DFT results

MgRuGa (I4mm), (110) surface, 6.7 Å film; PBEsol; specific surface energy: 1.59 J/m2
NbAlC2 (R-3m, No. 166), (11-20) surface plane, slab thickness = 6.2 Å; WC (remark: doubtful: it includes the strain energy of another functional's geometry); specific surface energy: 2.92 J/m2